Task: estimate the r²SCAN result for SrIrO4 (P2/c).
Answer: volume per atom 14.1 Å^3/atom

Q: What does r²SCAN+DMFT at 600 K with J = 0.64 eV and a fixed double counting, paramagnetic give for BFe3Mn3Si2 (P-62m) (j: 0.64, double counting: fixed, bands: r2scan, kelvin: 600)?
A: The DMFT gap in the paramagnetic phase is 0.0 eV, the maximum persistent local magnetic moment along one axis in the paramagnetic state (DMFT) is 1.78 μB and the largest instantaneous local magnetic moment along one axis from DMFT is 2.46 μB.

Q: What does r²SCAN give for Co2NiB2 (Pnnm)?
A: The crystallographic density Dx is 7.89 g/cm^3, the decomposition energy ΔEd (compound minus competing phases) is 26 meV per atom, the E_coh per atom is 5.53 eV atom⁻¹ and the density of states at the Fermi level is 0.30 per eV per atom.

Q: What does HSE06 give for half-Heusler NbRuSb?
A: The theoretical band gap Eg is 1.02 eV.

Q: What does r²SCAN+rVV10 give for the hafnium sulfide Hf3S5 (P21)?
A: The crystallographic density Dx is 6.99 g/cm^3, the decomposition energy ΔEd (compound minus competing phases) is 8 meV per atom, the E_coh per atom is 6.22 eV atom⁻¹ and the density of states at the Fermi level is 0.40 per eV per atom.

Task: estimate the r²SCAN+rVV10 result for Ga2S5Si (Cmc21).
Answer: volume per atom 21.3 Å^3/atom

Task: estimate the r²SCAN result for Ba3La4O24SrV8 (P4/mmm).
Answer: largest atomic magnetic moment 1.19 μB, saturation magnetic polarisation Js 0.00 T and ferromagnetic stabilization energy relative to the lowest competing magnetic order -31 meV per magnetic atom

Task: estimate the r²SCAN result for CaC2As2 (R3m).
Answer: enthalpy of formation -0.37 eV atom⁻¹

Task: estimate the r²SCAN result for AgGaO5Si (C2/c).
Answer: largest atomic magnetic moment 0.43 μB, saturation magnetic polarisation Js 0.00 T and ferromagnetic stabilization energy relative to the lowest competing magnetic order -59 meV per magnetic atom

Q: What does HSE06 give for AlCaHfLaO6 (P21)?
A: The theoretical minimum direct band gap is 6.69 eV.

Q: What does HSE06+D3 give for Bi2Ga4O8(O2) (P21/c)?
A: The theoretical band gap Eg is 4.09 eV.

Task: estimate the r²SCAN+U result for the (01-15) face of manganese molybdenum oxide Mn3MoO6 (R3) (remark: may be polar).
Answer: surface energy γ 1.00 J/m^2